First-principles data

O interstitial in amorphous InGaZnO4, site relaxing to an O–O peroxide dimer in the 0 charge state, with neighbors Ga at 1.94 Å and In at 2.21 Å on one end, In at 2.10 Å and Zn at 2.17 Å on the other by HSE06 (relaxed in HSE06) (remark: a learned potential made the glass; not checked against measurements, and a related check on crystals missed; one site in one model) => effective Hubbard correlation energy U of the defect -0.57 eV
an O vacancy near the interface of amorphous HfO2 on amorphous Al2O3, 1.9 Å into the amorphous Al2O3 from interface 2, at a site bonded to 3 Al + 1 Hf by hybrid DFT (HSE06) (remark: one site in one model; a nearby site is lower; a lower state of another sort isn't counted; not converged with the cell's size; a lower structure may be missing; this method missed its lab check) => effective electron correlation energy, U_eff, of the defect in charge state +1 -1.40 eV
Si dangling bond back-bonded to three Si atoms near the interface of a Si(001)/SiO2/ZrO2 stack, d = 0.7 Å into Si, interface 4: lower Si(001)/SiO2 by HISS (remark: one site in one model; the same calculation in HSE06 failed its lab check) => effective electron correlation energy, U_eff, of the defect in charge state 0 1.10 eV
interstitial O2 molecule in amorphous In-Ga-Zn oxide (In:Ga:Zn = 2:1:1), at a site beside a void where it rests at charge 0 as a triplet O2 molecule, with O bonded to In at 2.54 Å, In at 2.57 Å, and O bonded to no metal by DFT (r2SCAN) (remark: a learned potential made the glass; not checked against measurements, and a related check on crystals missed; one site in one model; includes a lasting rearrangement of the glass) => effective Hubbard correlation energy U of the defect 0.27 eV
molecular O2 at an interstitial site in a-Ga2O3, at the edge of a void, where it stays an S = 1 O2 molecule at net charge 0, neither O attached to a metal atom by DFT (r2SCAN) (remark: a learned potential made the glass; not checked against measurements, and a related check on crystals missed; one site in one model) => effective Hubbard correlation energy U of the defect 0.34 eV
C_Si near the interface of SiO2 with the polar (0001) and (000-1) faces of 4H-SiC, 3.2 Å into 4H-SiC from interface 1 (Si face, (0001), 4H-SiC/SiO2), site bonded to 4 C by HISS (remark: one site in one model; the same calculation in HSE06 missed its lab check) => effective electron correlation energy, U_eff, of the defect in charge state 0 3.79 eV
interstitial O2 in amorphous In-Zn-O (In:Zn = 2:1), averaged over sites neighbouring voids by hybrid DFT (HSE06) (remark: a learned potential made the glass; not checked against measurements, and a related check on crystals missed) => effective Hubbard correlation energy U of the defect 0.37 eV
O-site N dopant in amorphous InGaZnO (In/Ga/Zn = 3/2/1), 3-fold O site, pre-defect bonds to In of 2.08/2.13/2.27 Å by DD-PBE0 (remark: a learned potential made the glass; not checked against measurements, and a related check on crystals missed; a single hole may be bound too weakly; one site in one model) => effective Hubbard correlation energy U of the defect -0.45 eV
Ga vacancy near the interface of Al2O3 on GaN(0001), 3.4 Å into GaN from interface 1, Ga-face GaN (0001) / Al2O3, 4-fold N coordination by HISS (remark: one site in one model; the defect moves or rebonds away from this site; includes a wider rearrangement of the stack; not converged with the cell's size; the same calculation in HSE06 missed its lab check) => effective electron correlation energy, U_eff, of the defect in charge state +3 0.73 eV, effective electron correlation energy, U_eff, of the defect in charge state +2 1.99 eV, effective electron correlation energy, U_eff, of the defect in charge state +1 -2.21 eV
O vacancy near the interface of monoclinic HfO2(001) on amorphous SiO2, a-SiO2 side, 6.2 Å from interface 2, site with 2 Si nearest neighbors by DFT (r2SCAN) (remark: one site in one model; includes a wider rearrangement of the stack; not converged with the cell's size; the same calculation in HSE06 missed its lab check) => effective electron correlation energy, U_eff, of the defect in charge state +1 -0.94 eV
N on O's site in amorphous In-Ga oxide (In:Ga = 3:1), at an O site originally bonded to In at 2.15 Å, In at 2.16 Å, In at 2.17 Å, In at 2.21 Å by HISS (remark: a learned potential made the glass; not checked against measurements, and a related check on crystals missed; a single hole may be bound too weakly; one site in one model; includes a lasting rearrangement of the glass) => effective Hubbard correlation energy U of the defect -0.05 eV
peroxide center from intrinsic hole trapping (q = +2) in amorphous indium-gallium-zinc oxide with a metal atom ratio of 2:3:1, in the few-Å vicinity of a VBM O atom, initially threefold coordinated (Ga 1.86 Å, Zn 1.88 Å, In 2.06 Å) by HISS (remark: a learned potential made the glass; not checked against measurements, and a related check on crystals missed; a single hole may be bound too weakly; one site in one model; includes a lasting rearrangement of the glass; a lower form of another sort isn't counted) => effective Hubbard correlation energy U of the defect -0.42 eV
an O vacancy near the interface of SiO2 on Si3N4, 0.2 Å into the amorphous Si3N4 from interface 1, at a site bonded to 2 Si by HISS (remark: one site in one model; the defect moves or rebonds away from this site; not converged with the cell's size; the same calculation in HSE06 missed its lab check) => effective electron correlation energy, U_eff, of the defect in charge state +1 -1.31 eV
threefold-coordinated Al with a dangling bond (bonded to three N) near Si3N4/Al0.25Ga0.75N interfaces on polar Al0.25Ga0.75N faces, depth 0.7 Å in Al0.25Ga0.75N from interface 1 between metal-polar (0001) Al0.25Ga0.75N and Si3N4 by HISS (remark: one site in one model; the same calculation in HSE06 failed its lab check on Si and SiC) => effective electron correlation energy, U_eff, of the defect in charge state 0 0.99 eV
interstitial O2 in amorphous In-Ga-O (In:Ga = 2:1), next to a cavity, relaxed structure at charge 0: triplet O2 bound to In through one O at 2.62 Å, second O not metal-bound by DFT (r2SCAN) (remark: a learned potential made the glass; not checked against measurements, and a related check on crystals missed; one site in one model) => effective Hubbard correlation energy U of the defect 0.32 eV
interstitial O2 molecule in amorphous In-Ga-Zn oxide (In:Ga:Zn = 1:3:2), at a site beside a void where it rests at charge 0 as a triplet O2 molecule, with O bonded to In at 2.39 Å, and O bonded to Zn at 2.41 Å by HISS (remark: a learned potential made the glass; not checked against measurements, and a related check on crystals missed; one site in one model) => effective Hubbard correlation energy U of the defect 0.61 eV
O_i defect in amorphous Ga-Zn oxide, cation ratio Ga:Zn = 5:1, at a site where it rests at charge 0 as a peroxide ion, with O bonded to Ga at 1.82 Å, and O bonded to Zn at 1.92 Å, Ga at 1.92 Å by HISS (remark: a learned potential made the glass; not checked against measurements, and a related check on crystals missed; a single hole may be bound too weakly; one site in one model) => effective Hubbard correlation energy U of the defect -0.67 eV
+2 charged peroxide defect (self-trapped holes) in amorphous In2O3, located within a few Å of an O atom contributing to the VBM, whose bonds to In were originally 2.06, 2.12 and 2.35 Å long by hybrid DFT (HSE06) (remark: a learned potential made the glass; not checked against measurements, and a related check on crystals missed; a single hole may be bound too weakly; one site in one model) => effective Hubbard correlation energy U of the defect -0.99 eV
an O vacancy near the interface of HfO2/SiO2 on Si(001), 4.5 Å into the amorphous HfO2 from interface 2, the first interface of SiO2 with HfO2, at a site bonded to 3 Hf by HISS (remark: one site in one model; a nearby site is lower; a lower state of another sort isn't counted; not converged with the cell's size; a lower structure may be missing; the same calculation in HSE06 missed its lab check) => effective electron correlation energy, U_eff, of the defect in charge state +1 -0.57 eV
O-vacancy defect near the interface between Al2O3 and Si(001), 4.3 Å inside amorphous Al2O3 from interface 1 between Al2O3 and the upper (001) surface of Si, 3-fold Al-coordinated site by hybrid DFT (HSE06) (remark: one site in one model; includes a wider rearrangement of the stack; not converged with the cell's size; an unsure charge correction; a lower structure may be missing; this method missed its lab check) => effective electron correlation energy, U_eff, of the defect in charge state +1 -1.15 eV
interstitial O2 in amorphous In-Ga-O (In:Ga = 1:1), at a site beside a void where it rests at charge 0 as a triplet O2 molecule, with O bonded to In at 2.43 Å, and O bonded to In at 2.42 Å by hybrid DFT (HSE06) (remark: a learned potential made the glass; not checked against measurements, and a related check on crystals missed; one site in one model) => effective Hubbard correlation energy U of the defect 0.77 eV
missing oxygen atom near the interface of o-Hf0.5Zr0.5O2(100) on a-SiO2, a-SiO2 side, 4.4 Å from interface 1, site with 2 Si nearest neighbors by DFT (r2SCAN) (remark: one site in one model; not converged with the cell's size; the same calculation in HSE06 missed its lab check) => effective electron correlation energy, U_eff, of the defect in charge state +1 0.04 eV
a-In-Ga-Zn-O (In:Ga:Zn = 1:3:6) containing an O_i defect, O_a–O_b peroxo species when q = 0, r(O_a–Ga) = 1.92 Å, r(O_a–Zn) = 2.23 Å, r(O_b–Ga) = 1.92, 1.94 Å by DD-PBE0 (remark: a learned potential made the glass; not checked against measurements, and a related check on crystals missed; a single hole may be bound too weakly; one site in one model; a lower form of another sort isn't counted) => effective Hubbard correlation energy U of the defect -1.13 eV
a Si dangling bond (backed by two Si and one O) near the interface of SiO2 on Si(001) under 1.5% biaxial compression, 0.8 Å into the Si from interface 2 by hybrid DFT (HSE06) (remark: one site in one model; this method failed its lab check) => effective electron correlation energy, U_eff, of the defect in charge state 0 0.69 eV